## elementary step Rh(CH2CHCH2)2* + O* → Rh(CH2CHCH2)* + CH2CH(CH2)O* on Rh(100)
rev-vdW-DF2 results
remark: this method missed its lab check; only an estimate, as no saddle converged
activation barrier from the separately adsorbed reactants: 1.17 eV

## reaction of adsorbed NH3 with adsorbed F to give adsorbed NH2 and adsorbed HF on Ir(211) pre-covered with 12.8 F atoms per nm², supercell area of 1.09 nm²
rev-vdW-DF2 results
remark: this method missed its lab check on clean surfaces' barriers; the layer rearranges into a higher form than its reference, and a lower one may exist
activation barrier from the separately adsorbed reactants: 1.34 eV